DFT results

formula & symmetry & system & method & remark & result \\
\hline
an intermediate of the gas-phase ligand exchange Ir(hfac)(CO)2 + AlCl3 → IrCl(CO)2 + Al(hfac)Cl2 & - & singlet, with both the old and the new bonds; hfac: hexafluoroacetylacetonate & ωB97X-D3(BJ) & - & scissile Ir–O bond distance 2.09 angstrom; Ir–O Mayer BO (bond cleaved in the reaction) 0.28; scissile Al–Cl bond distance 2.24 angstrom; Al–Cl Mayer BO (bond cleaved in the reaction) 0.78; r(Ir–Cl) for the bond made in the reaction 2.40 angstrom; MBO(Ir–Cl) for the bond formed during the reaction 0.44 \\
amorphous gallium-zinc oxide (2:1 Ga:Zn) & - & Ga atom (bonded to 5 O; 3.85 Å from the defect) at an O vacancy (charge 0; the missing O was bonded to 2 Ga and 1 Zn; nearest metals Ga at 1.4 Å, Ga at 1.5 Å, Zn at 2.1 Å, Zn at 3.1 Å and Ga at 3.1 Å) & r2SCAN meta-GGA & not checked against measurements; a learned potential made the glass; with the core hole its sign may differ & initial-state chemical shift of the Ga 1s binding energy from its mean in the defect-free film 0.10 eV; Ga 1s binding energy shift in the initial-state approximation, relative to the same atom without the defect -0.07 eV \\
additional O atom in a-WSi$_{2}$ & - & single-cell result, rate-determining transition state of the easiest path percolating through the periodic cell, local environment Si 1.71, Si 1.97, W 2.24 Å, without zero-point energy & r2SCAN meta-GGA & not checked against measurements; the glass itself settled at a site, which makes this unsure; the glass itself settled at a saddle, which makes this unsure; for H in metallic glasses such barriers are mostly above the measured ones; a learned potential made the glass & activation energy for diffusion Q$_{d}$ 2.47 eV \\
diamond-cubic Ge & Fd-3m & interstitial Zn, at the measured lattice, charge +1, spin 1/2, about Td symmetry, nucleus: Ge with 4 Ge at 2.45 Å, 7.36 Å from the atom with the most spin, mean of 4 alike & PBEsol on HSE06 geometries & probably depends on the cell's size & site spin magnetisation (Voronoi-cell integration) 0.002 electrons \\
bare α-Al2O3(1-102) & - & C atom (in C2H5S; bonded to 2 H, C and S) of reacted EtSH (split into C2H5S (on Al) and H (on O)), coverage 0.82 per nm² & HSE06 ΔSCF on r2SCAN+rVV10 geometries & not checked against measurements; other products may be lower & ΔBE(C 1s) relative to C bonded to 2 H, C and S in gaseous C2H5SH -1.27 eV \\
ZrN & Fm-3m & Sb migration by the interstitial mechanism & optB86b-vdW on r2SCAN geometries & not checked against measurements & migration energy for three-dimensional diffusion 2.99 eV; formation energy of the highest transition state for Sb migration, referenced to bulk Sb 15.00 eV; energy of the true interstitial relative to the lowest-energy configuration, in which it occupies a host site 2.87 eV; interstitial migration energy E$_{m}$ along a path that never takes a substitutional site 0.20 eV \\
OH- and H-passivated Si(100)-2×1 (one of each per dimer, OH lining one side of the row and H the other) & - & C atom (in a molecule with no bond to the surface; bonded to 2 H, N and C; one of 3 alike) of intact adsorbed NEt3, 0.85 nm⁻² coverage & r2SCAN ΔSCF on r2SCAN+rVV10 geometries & the surface is metastable, as it has a lower form & E$_{B}$(C 1s) (adsorbate-free surface E$_{vac}$ = 0, calibrated to one experimental line) 290.49 eV \\
rhenium & P6$_{3}$/mmc, hexagonal & isolated 2.95 nm thick (10$\bar{1}$1) slab, 28 atomic layers, both surfaces Re-terminated and cleaved 0.35 Å above the next layer, T = 300 K, transport along [11$\bar{2}$$\bar{3}$] & PBEsol + non-self-consistent spin-orbit coupling on rescaled r2SCAN geometries & not checked against measurements & ballistic conductance per unit width 18.6 G₀/nm; Sharvin conductance per unit cross section G$_{Sh}$/A 0.491 ×10¹⁵ S/m²; per-area ballistic conductance ratio (G/A)/(G/A)_bulk 0.497; σ/σ$_{bulk}$ (same constant τ) 0.232 \\
3C polytype of SiC (F-43m) in which lead substitutes for 1.56% of the carbon atoms (7.6×10²⁰ dopants per cm³) & - & neutral dopants arranged periodically, fixed undoped r2SCAN cell, without spin-orbit interaction & r2SCAN meta-GGA & not checked against measurements & energy shift of the top of the valence band on doping, with the cores of the host atoms lined up -0.131 eV; spectral weight P$_{Km}$(k) of the valence band edge state 85 %; projection of the VBM state onto Pb 1.1 %; CBM shift upon doping, with host-core alignment -0.029 eV; unfolded weight at the conduction band edge E$_{c}$ 97 %; Pb character of the CBM 1.8 % \\
protonolysis reaction AlH(CH$_{3}$)$_{2}$(g) + PH$_{3}$(g) → Al(CH$_{3}$)$_{2}$(PH$_{2}$)(g) + H$_{2}$(g) & - & - & r2SCAN-D4//ωB97X-D3(BJ) & the same calculation in ωB97M-V missed its lab check on activation energies & enthalpic barrier at 298 K from infinitely separated reactants along the singlet reaction path 31.5 kJ mol⁻¹ \\
the reaction SiH4* + F* → SiH3* + HF* on Si-terminated tetragonal WSi2(112) precovered with 16.9 F per nm² & - & 1.24 nm² cell & rev-vdW-DF2 & this method missed its lab check on clean surfaces' barriers; the surface itself rearranges; the layer rearranges into a higher form than its reference, and a lower one may exist; the layer has a lower arrangement that the search missed; may include a further rebuilding of the surface & reverse activation energy relative to the separately adsorbed products 1.41 eV \\
reaction Al(CH3)3* → Al(CH3)2* + CH3* on Al-terminated RuAl(100) precovered with 2.5 (EtCp) per nm² & - & A = 1.61 nm² & RPBE//rev-vdW-DF2 & the barrier may be far too high, as the path may not begin at the reactant's lowest pose; the saddle has no imaginary mode on a rigid slab; the layer rearranges into a higher form than its reference, and a lower one may exist; the search may have missed a lower arrangement of the layer; it binds differently on the clean surface; the clean surface's cell may differ in width & ΔE$_{a}$,app (covered − clean), with gas-phase reference states 1.90 eV \\
titanium disilicide & Cmcm, orthorhombic & isolated 0.71 nm thick (001) slab, 4-layer slab & PBEsol on rescaled r2SCAN geometries & this method missed its lab check on elements' work functions & work function 4.51 eV \\
C diffusion along the Cu(111)/Ta-terminated WC-type TaN(0001) coincidence interface & - & lattices matched 4:3 by surface cells, in-plane rotation 30°, TaN lattice strained to fit by -0.6% and -0.6% & DFT (PBEsol) & the same calculation in r2SCAN missed its lab check; an idealized interface & energy penalty for substitutional occupancy by C relative to its most stable state there 0.73 eV \\
Ru$_{2}$Al$_{3}$ & I4/mmm, tetragonal & diffusion of interstitial Br, parallel to the (001) plane, where diffusion is fastest, p(Br$_{2}$) = 1 bar, dilute limit, compound formation neglected & PBEsol + harmonic transition-state theory on rescaled r2SCAN geometries and vibrations & not checked against measurements; the small cell strains the interstitial, raising its energy; the small cell strains the saddle, raising its energy; reaching this path from the most stable site may cost more & log10 P (permeability in atoms/m/s, T = 100 °C) -87.7; log10 P (permeability in atoms/m/s, T = 400 °C) -41.0; log10 P (permeability in atoms/m/s, T = 800 °C) -19.3 \\
V_O–N complex near the a-SiO$_{2}$/a-InGaZnO$_{4}$ interface & - & 6.4 Å into the a-InGaZnO$_{4}$ from interface 1 & TASK & one site in one model; the glass itself may hold the carrier; the defect moves or rebonds away from this site; includes a wider rearrangement of the stack; an unsure charge correction; the same calculation in HSE06 missed its lab check & (+5/+4) charge transition level above the VBM of amorphous InGaZnO$_{4}$ 0.99 eV \\
pristine monoclinic HfO$_{2}$(001) & - & surface Hf atom (bonded to 4 O, and to N of the adsorbate; 0.6 Å below the adsorbate-free surface's top heavy atom) beside intact adsorbed SiMe3(NMe2), 0.95 nm⁻² coverage & PBEsol ΔSCF on r2SCAN+rVV10 geometries & its lab check passed, but had no case like this; the surface is metastable, as it has a lower form; a bond of the surface opens; less sure for a transition metal in a compound & ΔE$_{B}$(Hf 4f7/2) relative to the substrate line 0.04 eV \\
isolated Zn adatom on Rh(110) & - & - & r2SCAN+rVV10 & this method missed its lab check on barriers; the slab's magnetism may be an artefact & adatom migration barrier for hopping in the most favorable direction 0.317 eV; hopping barrier in the direction with the second-lowest diffusion barrier 1.123 eV; E$_{a}$ (exchange mechanism, adatom with surface atom) 0.719 eV \\
polar orthorhombic (Pca21) Hf0.5Zr0.5O2 with La on 12.5% of the cation sites, Ti on 6.25% of the cation sites and compensating vacancies on 3.12% of the O sites & - & stress-free, one quasi-random Hf13Zr13La4Ti2O62 cell & r2SCAN+rVV10 & - & one third of the trace of the static dielectric tensor at fixed strain 26.1; static relative permittivity ε$_{r}$ along the long axis a at constant strain 22.2; κ along b (static, fixed strain) 25.5; static k value along the polar c axis at fixed strain 30.6 \\
attack of two HF on the Si–N bond of Si(OSiH$_{3}$)$_{2}$(NH$_{2}$)–NHSiH$_{3}$ (SiON cluster model) in water & - & explicit solvation by 3 extra waters, 1 molar etchant in preassociated form, associative channel & r2SCAN-D4/SMD//B3LYP-D4 & this method missed its lab check & ΔG(separated reactants → reactant complex) at 25 °C 0.2 kJ mol⁻¹; relative Gibbs energy of TS1 (Si-F bond forming and H transfer, 25 °C, separated reactants taken as zero) 7.4 kJ mol⁻¹; ΔG for forming the first intermediate, an adduct, from the separate reactants at 25 °C -36.1 kJ mol⁻¹; Gibbs free energy change from the isolated reactants to the second transition state (involving 2 H transfers) at 25 °C -22.5 kJ mol⁻¹; G$_{rel}$ of intermediate 2 (adduct, 25 °C, reference: reactants at infinite separation) -22.3 kJ mol⁻¹; relative Gibbs energy of intermediate 3 (adduct, 25 °C, separated reactants = 0) -80.2 kJ mol⁻¹ \\
bare monoclinic ZrO$_{2}$($\bar{1}$11) substrate & - & ordered monolayer of C6H6O (R-OH → RO* + H*, R = phenyl, H* on a surface anion), grafting density 4.51 molecules/nm², 2 per simulation cell & BEEF-vdW on rev-vdW-DF2 geometries & this kind of calculation missed its lab check; such changes were mostly too negative & WF shift vs. uncoated substrate (flat-band vacuum-level step) -0.39 eV \\
SiOₓ glass (x = 1.75, simulated as Si$_{40}$O$_{70}$) & - & reaction Si-Si + H2 → Si-H + H-Si of one molecule with one Si-Si bond, for a typical Si–Si bond of 2.35 Å, with 3 O and 1 Si neighbors on the attacked atom and 3 O and 1 Si on the leaving atom, whose other bonds make angles of 105°, 112° and 116° with this bond & PBE0-D3(BJ) on r2SCAN+rVV10 geometries & the same calculation in r2SCAN+rVV10 missed its lab check on reaction energies; the glass is a bond-switching model & energy change on reaction, starting from the free gas and the gas-free glass (negative when favoured) 0.10 eV \\
Re_Ti in a-Ti$_{42}$Si$_{8}$N$_{50}$ & - & site-averaged & r2SCAN meta-GGA & not checked against measurements; a learned potential made the glass & energy of substitution with Re and Ti chemical potentials taken from the bulk elements 3.18 eV \\
F on O's site in amorphous In-Zn oxide (In:Zn = 2:1) & - & at an O site originally bonded to In at 2.11 Å, In at 2.14 Å, In at 2.16 Å, Zn at 2.39 Å & HSE06 (relaxed in HSE06) & a learned potential made the glass; not checked against measurements; one site in one model & Fermi level, counted upwards from the conduction band minimum, at which the ion takes two electrons and parts into a neutral O vacancy and a distant ion (charge +1) 1.31 eV \\